Simulation summary

1. BaSiO$_2$Cl$_2$ [P6$_3$/mmc], compare: mixture: BEEF-vdW against the same mixture (remark: relaxed again to a c axis 7% longer than its try's) energy in BEEF-vdW above the mixture of its competing phases 33 meV per atom